Calculated properties

orthorhombic ZnCaSrAs2 [Cmc21, No. 36] by r2SCAN+rVV10 and r2SCAN → longitudinal e_max 1.10 C/m2, maximum longitudinal piezoelectric strain coefficient 30.0 pC/N, largest shear piezoelectric strain coefficient 39.2 pC/N, magnitude of the hydrostatic piezoelectric coefficient d_h 9.6 pC/N, effective g_33 along the optimum direction 152 mV m/N, (k_t²)_max 11.8 %